Calculated properties

| crystal | case | method | remark | energy of the reversed state relative to the start, with the dopants left in place [meV per formula unit] | spontaneous polarization (half the charge switched along c) [μC/cm²] |
|---|---|---|---|---|---|
| HfO₂ (Pca2₁) doped with Ti at 6.25% of the cation sublattice | (001) film, +2% biaxial strain, Hf₃₀Ti₂O₆₄ SQS cell, homogeneous polarization switching via the tetragonal phase | r²SCAN | not checked against measurements; the tetragonal structure is no minimum here, so the path may pass by others | 2.8 | 40.1 |
| Hf₀.₅Zr₀.₅O₂:(Mg,Ta) in the polar Pca2₁ phase, on 3.12% and 6.25% of cation sites respectively | fully relaxed at zero stress, one Zr₁₅Hf₁₄Ta₂MgO₆₄ special quasirandom structure, uniform switching path that exchanges the polar and spacer layers | LDA | not checked against measurements | -0.5 | 56.6 |
| ZrO₂:(Mg,Mo) in the polar Pca2₁ phase, on 3.12% and 3.12% of cation sites respectively | fully relaxed at zero stress, one Zr₃₀MgMoO₆₄ special quasirandom structure, uniform switching path that exchanges the polar and spacer layers | LDA | not checked against measurements | -1.0 | 55.8 |
| Hf₀.₅Zr₀.₅O₂:(Y,Ta) in the polar Pca2₁ phase, on 6.25% and 6.25% of cation sites respectively | (001) film, +2% biaxial strain, Hf₁₄Zr₁₄Y₂Ta₂O₆₄ SQS cell, homogeneous polarization switching via the tetragonal phase | r²SCAN | not checked against measurements; the tetragonal structure is no minimum here, so the path may pass by others | -4.6 | 41.2 |
| Hf₀.₅Zr₀.₅O₂:(Y,P) in the polar Pca2₁ phase, on 3.12% and 3.12% of cation sites respectively | unstressed, one Hf₁₅Zr₁₅YPO₆₄ SQS, uniform polarization inversion, polar → tetragonal → reversed polar | LDA | not checked against measurements | -3.5 | 45.0 |